1. SrHfN$_2$ in P4/nmm, in the BaHfN$_2$ lattice: r2SCAN mean NN distance 2.209 angstrom, average distance from the Sr site to its 5 nearest neighbors 2.870 angstrom
2. ordered Ga$_{0.2}$Al$_{0.8}$As$_{0.6}$Sb$_{0.4}$ in R3m: LDA average volume per atom 25 Å^3/atom